Q: What does r2SCAN meta-GGA give for a dilute Mo solute in Nb2C (space group Pnma) (remark: it replaces Nb)?
A: The solution energy referenced to the solute chemical potential at saturation is 0.23 eV and the volume change is -2.8 Å³ per solute atom.

Q: What does r2SCAN meta-GGA give for a dilute Te solute in Nb5N6 (space group P63/mcm) (remark: it replaces Nb)?
A: The solution energy referenced to the solute chemical potential at saturation is 5.39 eV and the volume change is 5.9 Å³ per solute atom.

Q: What does r2SCAN meta-GGA give for a dilute Mn impurity in LuPt₂Si (space group Pnma, #62) (remark: it replaces Lu)?
A: The solution energy referenced to the solute chemical potential at saturation is 0.35 eV, the volume change is -5.1 Å³ per solute atom and the magnetic moment m of the solute is 4.3 Bohr magnetons.

Q: What does r2SCAN meta-GGA give for a dilute Si solute in Ti8ON7 (space group Fm-3m) (remark: it replaces Ti)?
A: The solution energy referenced to the solute chemical potential at saturation is 3.61 eV and the volume change is -3.3 Å³ per solute atom.

Task: estimate the r2SCAN meta-GGA result for a dilute Al impurity in Nb₃B₃C (space group Cmcm, #63) (remark: it replaces Nb).
Answer: solution energy referenced to the solute chemical potential at saturation 1.32 eV and volume change -1.9 Å³ per solute atom

Task: estimate the r2SCAN meta-GGA result for a dilute Ir impurity in tungsten hemicarbide (space group Pbcn, #60) (remark: it replaces W).
Answer: solution energy referenced to the solute chemical potential at saturation 1.88 eV and volume change -0.3 Å³ per solute atom

Q: What does r2SCAN meta-GGA give for a dilute Au impurity in dicobalt boride (space group I4/mcm, #140) (remark: it replaces Co)?
A: The solution energy referenced to the solute chemical potential at saturation is 2.39 eV and the volume change is 7.8 Å³ per solute atom.

Q: What does r2SCAN meta-GGA give for a dilute Bi impurity in hexagonal trinickel nitride (remark: it replaces Ni)?
A: The solution energy referenced to the solute chemical potential at saturation is 3.48 eV and the volume change is 16.2 Å³ per solute atom.

Q: What does r2SCAN meta-GGA give for a dilute Se impurity in NiRhP (space group P4/nmm, #129) (remark: it replaces P)?
A: The solution energy referenced to the solute chemical potential at saturation is 1.18 eV and the volume change is 5.4 Å³ per solute atom.

Q: What does r2SCAN meta-GGA give for a dilute O dopant on a N site in Zr₃Zn₃N (space group Fd3̄m, #227)?
A: The solution energy referenced to the solute chemical potential at saturation is 0.02 eV and the volume change is 0.2 Å³ per solute atom.

Q: What does r2SCAN meta-GGA give for a dilute Ca dopant on a Hf site in rock-salt hafnium(III) nitride?
A: The solution energy referenced to the solute chemical potential at saturation is 0.18 eV and the volume change is 3.4 Å³ per solute atom.

Task: estimate the r2SCAN meta-GGA result for a dilute Ge solute in NiCu7 (space group Fm-3m) (remark: it replaces Cu).
Answer: solution energy referenced to the solute chemical potential at saturation 0.70 eV and volume change 3.0 Å³ per solute atom